First-principles data

Task: estimate the harmonic transition-state theory on RPBE//rev-vdW-DF2 result for SiClCH2CHCH2* dissociation to CH2CHCH2* and SiCl* on the mixed Ni/Si termination of NiSi(010) (b < a < c setting).
Answer: base-10 logarithm of the forward reaction rate constant in s⁻¹ at 200 °C 3.3, base-10 logarithm of the forward reaction rate constant in s⁻¹ at 300 °C 5.0, base-10 logarithm of the forward reaction rate constant in s⁻¹ at 400 °C 6.3 and 300 °C reverse rate constant per site at unit coverages, log10(k/s⁻¹) 3.6

Q: What does harmonic transition-state theory on r2SCAN+rVV10//rev-vdW-DF2 give for the reaction SiCl4* → SiCl3* + Cl* on Si-terminated C54-TiSi2(111) precovered with 10.3 Cl per nm² (1.36 nm² cell) (remark: the same calculation in rev-vdW-DF2 missed its lab check on clean surfaces' barriers; the surface itself rearranges; the layer rearranges into a lower form than its reference; an adsorbed state may be short-lived; the layer has a lower arrangement that the search missed; the barrier may be too high, as the path starts above the reactants' lowest state; counts from the reactant's rearranged layer; the top may be too high, as its layer is in a higher form than the reactant's; may include a further rebuilding of the surface; the barrier may be too low, as DFT didn't follow the whole path; may be too fast, as any rise to the separated fragments isn't counted)?
A: The base-10 logarithm of the forward reaction rate constant in s⁻¹ at 200 °C is -11.8, the base-10 logarithm of the forward reaction rate constant in s⁻¹ at 300 °C is -7.4 and the base-10 logarithm of the forward reaction rate constant in s⁻¹ at 400 °C is -4.4.

Q: What does harmonic transition-state theory on RPBE//rev-vdW-DF2 give for the reaction Pt(CH2CHCH2)2* → Pt(CH2CHCH2)(CH2CHCH)* + H* on Si-terminated PtSi(011) (axes b < a < c) precovered with 2.5 H per nm² (surface cell area 1.58 nm²) (remark: the barrier may be too low, as DFT didn't follow the whole path; may be too fast, as any rise to the separated fragments isn't counted)?
A: The base-10 logarithm of the forward reaction rate constant in s⁻¹ at 200 °C is 4.9, the base-10 logarithm of the forward reaction rate constant in s⁻¹ at 300 °C is 6.3, the base-10 logarithm of the forward reaction rate constant in s⁻¹ at 400 °C is 7.3 and the decadic logarithm of the reactive sticking coefficient at 300 °C in the absence of blocking by the layer is 0.0.

Q: What does harmonic transition-state theory on optB88-vdW//rev-vdW-DF2 give for the elementary step AlCl3* → AlCl2* + Cl* on Al3Ti(110) (Al termination) with CH3 pre-adsorbed at 8.6 per nm² (1.4 nm² surface supercell) (remark: the same calculation in rev-vdW-DF2 missed its lab check on clean surfaces' barriers; the surface itself rearranges; the layer rearranges into a lower form than its reference; an adsorbed state may be short-lived; the layer has a lower arrangement that the search missed; the barrier may be far too high, as the path may not begin at the reactant's lowest pose; counts from the reactant's rearranged layer; the top may be too high, as its layer is in a higher form than the reactant's; the layer is metastable; only an estimate, as no saddle converged; may be too fast, as any rise to the separated fragments isn't counted)?
A: The base-10 logarithm of the forward reaction rate constant in s⁻¹ at 200 °C is -13.4, the base-10 logarithm of the forward reaction rate constant in s⁻¹ at 300 °C is -9.1 and the base-10 logarithm of the forward reaction rate constant in s⁻¹ at 400 °C is -6.0.

Q: What does harmonic transition-state theory on RPBE//rev-vdW-DF2 give for the reaction ZrCl2* → ZrCl* + Cl* on Al-terminated D023-ZrAl3(110)?
A: The base-10 logarithm of the forward reaction rate constant in s⁻¹ at 200 °C is 5.7, the base-10 logarithm of the forward reaction rate constant in s⁻¹ at 300 °C is 6.9, the base-10 logarithm of the forward reaction rate constant in s⁻¹ at 400 °C is 7.7 and the 300 °C reverse rate constant per site at unit coverages, log10(k/s⁻¹) is 7.2.

Task: estimate the harmonic transition-state theory on rev-vdW-DF2 result for SiH$_{4}$* dissociation to SiH$_{3}$* and H* on the Co/Si-terminated CoSi(100) surface at a preadsorbed PF$_{3}$ coverage of 4.3 nm⁻² (surface cell area 1.17 nm²) (remark: this method missed its lab check on clean surfaces' barriers).
Answer: base-10 logarithm of the forward reaction rate constant in s⁻¹ at 200 °C 12.0, base-10 logarithm of the forward reaction rate constant in s⁻¹ at 300 °C 12.2, base-10 logarithm of the forward reaction rate constant in s⁻¹ at 400 °C 12.3, 300 °C reverse rate constant per site at unit coverages, log10(k/s⁻¹) 11.3 and decadic logarithm of the reactive sticking coefficient at 300 °C in the absence of blocking by the layer 0.0

Q: What does harmonic transition-state theory on optB88-vdW//rev-vdW-DF2 give for the reaction IrO(MeCp)* → IrO* + (MeCp)* on Ir(111) (remark: the same calculation in rev-vdW-DF2 missed its lab check on barriers; an adsorbate's ring lies on the surface, and has nearly left its metal; the path may rise further; only an estimate, as no saddle converged)?
A: The base-10 logarithm of the forward reaction rate constant in s⁻¹ at 200 °C is 4.2, the base-10 logarithm of the forward reaction rate constant in s⁻¹ at 300 °C is 6.0 and the base-10 logarithm of the forward reaction rate constant in s⁻¹ at 400 °C is 7.2.

Task: estimate the harmonic transition-state theory on r2SCAN+rVV10//rev-vdW-DF2 result for MoNI$_{3}$* + H* → MoNI$_{2}$* + HI* on the Mo/N-terminated β-Mo$_{2}$N(001) surface (remark: the same calculation in rev-vdW-DF2 missed its lab check on barriers; the program warned about an electronic state; the barrier may be far too high, as the path may not begin at the reactant's lowest pose; the path's real top is probably higher; probably too high; only an estimate, as no saddle converged).
Answer: log10 of the site-normalized forward rate constant in s⁻¹ at unit coverages, 200 °C -11.7, log10 of the site-normalized forward rate constant in s⁻¹ at unit coverages, 300 °C -7.2, log10 of the site-normalized forward rate constant in s⁻¹ at unit coverages, 400 °C -4.1 and 300 °C reverse rate constant per site at unit coverages, log10(k/s⁻¹) 10.1

Q: What does harmonic transition-state theory on rev-vdW-DF2 give for the reaction Ru(PhEt)(chd)* → Ru(chd)* + PhEt* on Ru(0001) precovered with 7.5 O per nm² (1.59 nm² cell, PhEt: ethylbenzene, chd: 1,3-cyclohexadiene) (remark: this method missed its lab check on clean surfaces' barriers; may be too fast, as any rise to the separated fragments isn't counted)?
A: The base-10 logarithm of the forward reaction rate constant in s⁻¹ at 200 °C is -3.8, the base-10 logarithm of the forward reaction rate constant in s⁻¹ at 300 °C is -0.6 and the base-10 logarithm of the forward reaction rate constant in s⁻¹ at 400 °C is 1.6.

Q: What does harmonic transition-state theory on r2SCAN+rVV10//rev-vdW-DF2 give for the splitting of Ni(CO)$_{3}$* into Ni(CO)$_{2}$* and CO* on the Ni$_{2}$Al$_{3}$(10-11) surface with aluminum as the outermost layer (remark: the same calculation in rev-vdW-DF2 missed its lab check on barriers; a bond is so stretched that an adsorbate may be little more than its pieces)?
A: The base-10 logarithm of the forward reaction rate constant in s⁻¹ at 200 °C is 9.4, the base-10 logarithm of the forward reaction rate constant in s⁻¹ at 300 °C is 10.0 and the base-10 logarithm of the forward reaction rate constant in s⁻¹ at 400 °C is 10.5.

Task: estimate the harmonic transition-state theory on rev-vdW-DF2 result for the bond-breaking step CH$_{3}$OH* → CH$_{2}$OH* + hydrogen adatom on molybdenum (110) with a preadsorbed CO density of 12.5 nm⁻² (surface cell area 1.12 nm²) (remark: this method missed its lab check on clean surfaces' barriers).
Answer: base-10 logarithm of the forward reaction rate constant in s⁻¹ at 200 °C 2.4, base-10 logarithm of the forward reaction rate constant in s⁻¹ at 300 °C 4.0, base-10 logarithm of the forward reaction rate constant in s⁻¹ at 400 °C 5.2, 300 °C reverse rate constant per site at unit coverages, log10(k/s⁻¹) 6.9 and decadic logarithm of the reactive sticking coefficient at 300 °C in the absence of blocking by the layer -9.5

Q: What does harmonic transition-state theory on RPBE//rev-vdW-DF2 give for the decomposition of adsorbed SiH$_{2}$Br$_{2}$ to adsorbed SiHBr$_{2}$ and adsorbed H on silicon-terminated HfSi(210) (indexed with b < c < a) (remark: it probably has a faster way to split)?
A: The base-10 logarithm of the forward reaction rate constant in s⁻¹ at 200 °C is 10.2, the base-10 logarithm of the forward reaction rate constant in s⁻¹ at 300 °C is 10.7, the base-10 logarithm of the forward reaction rate constant in s⁻¹ at 400 °C is 11.0, the 300 °C reverse rate constant per site at unit coverages, log10(k/s⁻¹) is 9.1 and the log10 of the fraction of gas-phase collisions with the surface that lead to reaction at 300 °C is 0.0.

Q: What does harmonic transition-state theory on optB88-vdW//rev-vdW-DF2 give for the bond-breaking step RhCl(CO)$_{2}$* → Rh(CO)$_{2}$* + Cl* on hydrogen-precovered rhodium (211), 11.2 H nm⁻² (surface cell area 1.07 nm²) (remark: the same calculation in rev-vdW-DF2 missed its lab check on clean surfaces' barriers; the barrier may be too high, as the path starts above the reactants' lowest state; may be too fast, as any rise to the separated fragments isn't counted)?
A: The base-10 logarithm of the forward reaction rate constant in s⁻¹ at 200 °C is 7.3, the base-10 logarithm of the forward reaction rate constant in s⁻¹ at 300 °C is 8.3 and the base-10 logarithm of the forward reaction rate constant in s⁻¹ at 400 °C is 8.9.

Task: estimate the harmonic transition-state theory on rev-vdW-DF2 result for the surface reaction Mo(N(CH$_{3}$)$_{2}$)4(ads) → Mo(N(CH$_{3}$)$_{2}$)3(ads) + N(CH$_{3}$)$_{2}$(ads) on Mo$_{5}$Si$_{3}$(110) with Si termination (remark: this method missed its lab check on barriers; the barrier may be far too high, as the top wasn't joined to the reactant; no saddle, as the path falls straight to the products).
Answer: base-10 logarithm of the forward reaction rate constant in s⁻¹ at 200 °C 9.1, base-10 logarithm of the forward reaction rate constant in s⁻¹ at 300 °C 9.6, base-10 logarithm of the forward reaction rate constant in s⁻¹ at 400 °C 9.9, 300 °C reverse rate constant per site at unit coverages, log10(k/s⁻¹) -4.4 and log10 of the fraction of gas-phase collisions with the surface that lead to reaction at 300 °C 0.0

Task: estimate the harmonic transition-state theory on optB88-vdW//rev-vdW-DF2 result for the reaction Si$_{3}$H$_{8}$* → SiH$_{3}$SiH$_{2}$SiH$_{2}$* + H* on Si-terminated CoSi$_{2}$(111) precovered with 6.3 CH$_{2}$CHCH$_{2}$ per nm² (surface cell area 1.12 nm²) (remark: the same calculation in rev-vdW-DF2 missed its lab check on clean surfaces' barriers; the surface itself rearranges; the barrier may be too high, as the path starts above the reactants' lowest state; the layer rearranges into a higher form than its reference, and a lower one may exist; the search may have missed a lower arrangement of the layer; a lower path may have been missed; only an estimate, as no saddle converged).
Answer: base-10 logarithm of the forward reaction rate constant in s⁻¹ at 200 °C -3.4, base-10 logarithm of the forward reaction rate constant in s⁻¹ at 300 °C -0.8 and base-10 logarithm of the forward reaction rate constant in s⁻¹ at 400 °C 0.9

Q: What does harmonic transition-state theory on r2SCAN+rVV10//rev-vdW-DF2 give for SiH$_{3}$CH$_{3}$* dissociation into SiH$_{2}$CH$_{3}$* and H* on Si-terminated TaSi$_{2}$(10-12) with 17.7 preadsorbed Ta atoms per nm² (surface cell area 1.53 nm²) (remark: the same calculation in rev-vdW-DF2 missed its lab check on clean surfaces' barriers; it may split as it lands; the layer has a lower arrangement that the search missed; further bonds break past the saddle)?
A: The base-10 logarithm of the forward reaction rate constant in s⁻¹ at 200 °C is 9.7, the base-10 logarithm of the forward reaction rate constant in s⁻¹ at 300 °C is 10.3 and the base-10 logarithm of the forward reaction rate constant in s⁻¹ at 400 °C is 10.7.

Task: estimate the harmonic transition-state theory on rev-vdW-DF2 result for the reaction CCCC(C)O* → CCCCC* + O* on Al/Cu-terminated θ-CuAl2(101) (remark: this method missed its lab check on barriers; the surface itself rearranges).
Answer: base-10 logarithm of the forward reaction rate constant in s⁻¹ at 200 °C 4.5, base-10 logarithm of the forward reaction rate constant in s⁻¹ at 300 °C 6.1, base-10 logarithm of the forward reaction rate constant in s⁻¹ at 400 °C 7.2 and 300 °C reverse rate constant per site at unit coverages, log10(k/s⁻¹) -3.1

Q: What does harmonic transition-state theory on rev-vdW-DF2 give for the W(110) surface step W(C$_{6}$H$_{6}$)* + O* → W* + cyclo[CH(O)CHCHCHCHCH]* (remark: this method missed its lab check on barriers; an adsorbate's ring lies on the surface, and has nearly left its metal; the barrier may be far too high, as the path may not begin at the reactant's lowest pose; only an estimate, as no saddle converged)?
A: The log10 of the site-normalized forward rate constant in s⁻¹ at unit coverages, 200 °C is -13.6, the log10 of the site-normalized forward rate constant in s⁻¹ at unit coverages, 300 °C is -9.0 and the log10 of the site-normalized forward rate constant in s⁻¹ at unit coverages, 400 °C is -5.7.

Q: What does harmonic transition-state theory on optB88-vdW//rev-vdW-DF2 give for the cleavage of AlHCl* into AlCl* and H* on Al/Cu-terminated η2-CuAl(001) (setting with b shortest and a longest) (remark: the same calculation in rev-vdW-DF2 missed its lab check on barriers)?
A: The base-10 logarithm of the forward reaction rate constant in s⁻¹ at 200 °C is 4.8, the base-10 logarithm of the forward reaction rate constant in s⁻¹ at 300 °C is 6.2, the base-10 logarithm of the forward reaction rate constant in s⁻¹ at 400 °C is 7.2 and the 300 °C reverse rate constant per site at unit coverages, log10(k/s⁻¹) is 7.7.

Q: What does harmonic transition-state theory on optB88-vdW//rev-vdW-DF2 give for the reaction SiH$_{3}$Cl* → SiH$_{2}$Cl* + H* on Si-terminated Mo$_{3}$Si(110) precovered with 3.0 CO per nm² (surface cell area 1.35 nm²) (remark: the same calculation in rev-vdW-DF2 missed its lab check on clean surfaces' barriers)?
A: The base-10 logarithm of the forward reaction rate constant in s⁻¹ at 200 °C is 11.1, the base-10 logarithm of the forward reaction rate constant in s⁻¹ at 300 °C is 11.5, the base-10 logarithm of the forward reaction rate constant in s⁻¹ at 400 °C is 11.8 and the decadic logarithm of the reactive sticking coefficient at 300 °C in the absence of blocking by the layer is 0.0.

Task: estimate the harmonic transition-state theory on RPBE//rev-vdW-DF2 result for the reaction PFO* → PO* + F* on Pt(111).
Answer: base-10 logarithm of the forward reaction rate constant in s⁻¹ at 200 °C 2.6, base-10 logarithm of the forward reaction rate constant in s⁻¹ at 300 °C 4.5, base-10 logarithm of the forward reaction rate constant in s⁻¹ at 400 °C 5.8 and 300 °C reverse rate constant per site at unit coverages, log10(k/s⁻¹) 9.5

Task: estimate the harmonic transition-state theory on r2SCAN+rVV10//rev-vdW-DF2 result for SiH$_{3}$N(CH$_{3}$)$_{2}$* dissociation into SiH$_{2}$N(CH$_{3}$)$_{2}$* and H* on Si-terminated NbSi$_{2}$(10-12) with 16.3 preadsorbed F atoms per nm² (surface cell area 1.53 nm²) (remark: the same calculation in rev-vdW-DF2 missed its lab check on clean surfaces' barriers; the surface itself rearranges; it may split as it lands; the layer has a lower arrangement that the search missed; the layer rearranges into a higher form than its reference, and a lower one may exist; may include a further rebuilding of the surface; may be too fast, as any rise to the separated fragments isn't counted).
Answer: base-10 logarithm of the forward reaction rate constant in s⁻¹ at 200 °C 3.8, base-10 logarithm of the forward reaction rate constant in s⁻¹ at 300 °C 5.2 and base-10 logarithm of the forward reaction rate constant in s⁻¹ at 400 °C 6.2

Task: estimate the harmonic transition-state theory on optB88-vdW//rev-vdW-DF2 result for the reaction SiHCl3* → SiHCl2* + Cl* on Si-terminated MnP-type RhSi(011) (axes b < a < c) precovered with 7.6 Cl per nm² (surface cell area 1.58 nm²) (remark: the same calculation in rev-vdW-DF2 missed its lab check on clean surfaces' barriers; the layer rearranges into a higher form than its reference, and a lower one may exist; may be too fast, as any rise to the separated fragments isn't counted).
Answer: base-10 logarithm of the forward reaction rate constant in s⁻¹ at 200 °C -11.0, base-10 logarithm of the forward reaction rate constant in s⁻¹ at 300 °C -7.0, base-10 logarithm of the forward reaction rate constant in s⁻¹ at 400 °C -4.2 and decadic logarithm of the reactive sticking coefficient at 300 °C in the absence of blocking by the layer -19.3

Task: estimate the harmonic transition-state theory on optB88-vdW//rev-vdW-DF2 result for HfCl(ad) + H(ad) → Hf(ad) + HCl(ad) on Hf/N-terminated HfN(100) (remark: the same calculation in rev-vdW-DF2 missed its lab check on barriers; freeing the products takes more than this barrier; a lower minimum lies just before the saddle; only an estimate, as no saddle converged; a reactant or product has no intact minimum).
Answer: log10 of the site-normalized forward rate constant in s⁻¹ at unit coverages, 200 °C -21.2, log10 of the site-normalized forward rate constant in s⁻¹ at unit coverages, 300 °C -14.8 and log10 of the site-normalized forward rate constant in s⁻¹ at unit coverages, 400 °C -10.4